HSE06 predicts that Ag3NO4 (space group P-43m, cubic) (remark: doubtful) has a calculated direct gap E_g,dir of 2.370 eV.
r2SCAN+rVV10 predicts that YFe2Al2 (space group I4/mmm) (remark: doubtful: it includes the strain energy of another functional's geometry) has an enthalpy of formation of -0.12 eV per atom.
MACE-MPA-0 (machine-learned potential) predicts that Au3Si (space group Pm-3m) has a cell volume per atom of 17.4 A^3/atom.
HSE06 gives In4Al2P5As (space group P3m1, trigonal) (on the lattice of In4Ga2P5As) a calculated band-gap energy of 1.55 eV.
LDA predicts that C20H12F2N4O4 (space group C2/c) (remark: doubtful) has an effective mass of electrons of 7.37 m_0.
HSE06 predicts that RhSn4 (space group P3_121, trigonal) (at 1 GPa) has a calculated band-gap energy of 0.00 eV.
PBEsol gives wurtzite HgS a bulk modulus B of 60 GPa. Experiment gives HgS (cinnabar) a bulk modulus of 19.4 GPa (isothermal, powder XRD).
MS0 predicts that UMn2Ge2 (space group I4/mmm, tetragonal) (remark: doubtful: it includes the strain energy of another functional's geometry) has an enthalpy of formation of -0.13 eV per atom.
CHGNet 0.3.0 (machine-learned potential) gives UFe3B2 (space group P6/mmm, hexagonal) (+3% biaxial strain in the (0001) plane) (remark: without LO-TO splitting) a top zone-centre optical mode of 512 cm-1.
PBEsol predicts that HgSnAs2 (space group Pmn21) (remark: doubtful) has a N(E) within ~0.4 eV of E_F of 0.137 states/eV per atom.
PBEsol predicts that Ti2N2Se (space group P6_3/mmc, hexagonal) (on the lattice of Hf2N2Se) has a N(E) within ~0.2 eV of E_F of 0.215 states/eV per atom, a Hill-averaged shear modulus G_H of 33.39 GPa, an E_VRH of 85.38 GPa, an elastic tensor component C11 of 128.5 GPa, an elastic tensor component C12 of 54.47 GPa and an elastic tensor component C13 of 33.19 GPa.
PBEsol predicts that In5GaN3Sb3 (space group Pmm2) has an enthalpy of formation of 0.19 eV per atom.